When Hf4Zr2CoBi2 (space group Amm2) is calculated with DFT (PBEsol), the lowest optical phonon frequency at Γ (imaginary shown as negative) is 68.09 1/cm.